First-principles data

r2SCAN gives Sr3Ga2N4 (Pnna, no. 52) an electronic part of the relative permittivity (εel) of 5.54, a lowest zone-center optical phonon frequency of 35 cm^-1, a wavenumber of the highest vibrational mode at the Brillouin zone center with TO–LO splitting of 647 cm^-1 and a mean wavenumber of the polar vibrational modes of 67 cm^-1.
HSE06 predicts that CsLuO2 (P6_3/mmc, no. 194) has an electronic part of the relative permittivity (εel) of 3.71, a lowest zone-center optical phonon frequency of 34 cm^-1 and a wavenumber of the highest vibrational mode at the Brillouin zone center with TO–LO splitting of 487 cm^-1.